First-principles data

Calculations on Ta4Rh3 (space group P6/mmm, hexagonal) with DFT-r2SCAN yield a hyperbolic bandwidth of 0.00 eV and a ⟨ε_2^inter⟩ (800–2500 nm) of 54.

With r2SCAN+U, we obtain for Sr3LaV4O12 (space group I4/m, tetragonal) an elastic constant C11 of 340 GPa, an elastic constant C12 of 129 GPa, an elastic constant C13 of 108 GPa, an elastic constant C33 of 317 GPa, an elastic constant C44 of 113 GPa and an elastic constant C66 of 116 GPa.

Calculations on YPtAl4 (space group Cmcm, orthorhombic) with DFT-r2SCAN yield a hyperbolic bandwidth of 0.00 eV and a ⟨ε_2^inter⟩ (800–2500 nm) of 34.

Calculations on La2Ag5Zn3 (space group Ibam) with DFT-r2SCAN yield a volume of 21 Å3/atom.